We ran DFT-LDA on a freestanding sheet of PtTe2 (double layer, interlayer rotation 180°, Te at the Pt top site) and found that its vacuum work function is 4.58 eV.
We ran GGA-PBEsol on a freestanding sheet of HfSTe (2L, parallel, top-layer Te over bottom-layer S) (remark: doubtful) and found that its vacuum work function is 4.93 eV.
We ran optB88-vdW on a freestanding sheet of TiSe2 (bilayer, one layer rotated by 180°, Se directly above Se) and found that its vacuum work function is 5.69 eV.
We ran DFT-LDA on a freestanding sheet of B2CTe (remark: doubtful) and found that its vacuum work function is 3.30 eV.
When a freestanding sheet of GeSb2Te4 (bilayer, parallel stacking, Te over Te) is calculated with rev-vdW-DF2 (remark: doubtful), the vacuum work function is 4.39 eV.
We ran DFT-LDA on a freestanding sheet of TiSSe (2L, parallel, top-layer Se over bottom-layer Ti) (remark: doubtful) and found that its vacuum work function is 5.73 eV.
We ran DFT-LDA on a freestanding sheet of VTe2 (double layer, interlayer rotation 180°, Te over a subsurface Te site) (remark: doubtful) and found that its vacuum work function is 4.93 eV.
We ran r2SCAN meta-GGA on a freestanding sheet of InPN2 (remark: doubtful) and found that its vacuum work function is 4.24 eV.
We ran vdW-DF-cx on a freestanding sheet of TiS2 (double layer, interlayer rotation 180°, S at the Ti top site) and found that its vacuum work function is 5.87 eV.
We ran rev-vdW-DF2 on a sheet of TaS2 and found that its vacuum work function is 5.26 eV.
We ran r2SCAN meta-GGA on a freestanding sheet of NbS2 (bilayer, one layer rotated by 180°, S at the hollow site) and found that its vacuum work function is 6.25 eV.
We ran r2SCAN+rVV10 on a freestanding sheet of CrSe2 (bilayer, one layer rotated by 180°, Se directly above Se) and found that its vacuum work function is 6.06 eV.